Calculated properties

compound, system, theory, remark, result
wurtzite GaN with Hf on 6.25% of the cation sites and compensating vacancies on 2.08% of the cation sites, "stress-free, one quasi-random Ga44Hf3N48 cell, single domain", DFT-LDA, the same calculation in r2SCAN+rVV10 missed its lab check, "piezoelectric constant d33 3.7 pm/V; piezoelectric constant d31 -1.7 pm/V; piezoelectric constant d15 -3.6 pm/V; piezoelectric constant d33,f of a clamped film (along c) 2.68 pm/V"
SiBr3Cl adsorbed on Si-terminated Mo3Si(110), -, optB88-vdW//rev-vdW-DF2, the same calculation in rev-vdW-DF2 missed its lab check on binding energies, harmonic free energy of adsorption at 10 Pa (200 °C) 0.60 eV; harmonic free energy of adsorption at 10 Pa (300 °C) 0.85 eV; harmonic free energy of adsorption at 10 Pa (400 °C) 1.11 eV
bare (100) face of TiN vs. amorphous SiO2 with 4.1 OH per nm², "initial uptake of tricarbonyl(1,3-cyclohexadiene)ruthenium after the inhibitor acetic acid (100 Pa; a full layer wherever it stays), p_precursor = 10 Pa", transition-state theory on rev-vdW-DF2//r2SCAN+rVV10 (no better than guessing on published processes), "this method missed its lab check on sticking probabilities; first steps on ideal surfaces, not a film's selectivity; one patch of a glass that a learned potential made; the slab has a lower form; this approach missed its lab check on selectivity; uptake on TiN(100) may be too low", log10 of the uptake rate on TiN(100) over that on SiO2 (150 °C) -31.2
dimerized Ge(100)-(2×1) surface saturated with one H atom per dimer atom, "inhibitor layer of (dimethylamino)trimethylsilane (bound by SiMe3(NMe2) + H* → SiC3H9* + C2H7N), 1.28 nm² slab cell, inhibitor loading 0.8 molecules/nm²", r2SCAN+rVV10, this layer may not form, fraction of the surface covered by the molecules' van der Waals spheres 0.24; diameter of the widest opening 8.8 Å; mean height of the molecules' top atoms above the surface 4.6 Å
O at the (114)[1-10] Σ9 STGB of bcc Mo, "interstitial solute, 1.19×10¹⁴ atoms/cm²", r²SCAN, -, "shortest O-Mo distance 2.06 Å; Bader charge of the O solute -1.24 e; expansion normal to the boundary, relative to the clean one 0.07 Å"
MgCp2 adsorbed on bare β-Ga2O3(010), "molecular adsorption, coverage 0.73 nm⁻²", r2SCAN+rVV10, "partly dissociated, with a bond stretched by over 18%; the surface is metastable, as it has a lower form", net Bader charge on the adsorbate 0.64 e; vacuum level shift on adsorption -0.73 eV
Al(N(CH3)2)2I* → Al(N(CH3)2)2* + I* on the Al/Sc-terminated Al3Sc(111) surface, -, optB88-vdW//rev-vdW-DF2, this method puts whole depositions too far uphill, reaction energy (each species adsorbed separately) -0.11 eV
FSG dielectric (SiOF) with [F] = 7 at.% (Si36F8O68), "reaction Si-F + H2O → Si-OH + HF of one molecule with one Si-F bond, one 1.58 Å bond taken as typical, bond lengths at the attacked Si: 1.58 Å to F and 1.60, 1.62, 1.62 Å to O, outgoing F attached to 1 Si", PBE0-D3(BJ) on r2SCAN+rVV10 geometries, not checked against measurements; the glass is a bond-switching model, energy of the molecule beside the bond before it reacts (relative to the free gas and the empty glass) -0.38 eV
gaseous WCl3⁻, "quintet, anion of: tungsten trichloride", ωB97X-D3(BJ), -, Hirshfeld charge on the W atom 0.11 e; least positive Hirshfeld charge on one Cl atom -0.38 e; most positive Hirshfeld charge on one Cl atom -0.35 e; Hirshfeld spin population on the W atom 3.52; lowest Hirshfeld spin population on one Cl atom 0.14; highest Hirshfeld spin population on one Cl atom 0.17
uncovered (110) face of tantalum, "surface Ta atom (bonded to 10 Ta, and to O of the adsorbate; level with the adsorbate-free surface's top heavy atom; one of 2 alike) beside reacted H2O (split into OH (on Ta) and H (on Ta)), 0.81 nm⁻² coverage", r2SCAN ΔSCF on r2SCAN+rVV10 geometries, other products may be lower, "core-level Ta 4f7/2 binding energy (from the Fermi level, calibrated to one measured line) 22.06 eV; core-level Ta 4f7/2 binding-energy shift (relative to the substrate's own line) 0.50 eV; initial-state part of the Ta 4f7/2 shift (relative to the substrate's own line) 0.61 eV; final-state (screening) part of the Ta 4f7/2 shift (relative to the substrate's own line) -0.11 eV"
SiH2(NHtBu)2 adsorbed on bare α-Al2O3(0001), "molecular adsorption, coverage 0.73 nm⁻²", ωB97M-V//r2SCAN+rVV10, "not checked against measurements; partly dissociated, with a bond stretched by over 18%; a bond of the surface opens", adsorption energy (negative if bound) -3.29 eV
ZnO (space group P63mc) doped with 2.6×10²¹ cm⁻³ Ti (6.25% of the Zn sublattice), "periodically repeated neutral dopants, lattice constants fixed at the undoped r2SCAN values, no SOC", TASK on r2SCAN geometries, "the same calculation in HSE06 missed its lab check; dopant states pin the Fermi level, so the carrier count is an estimate", optical effective mass along c (undoped host with as many electrons in rigid bands) 0.513 m_e; optical effective mass perpendicular to c (undoped host with as many electrons in rigid bands) 0.535 m_e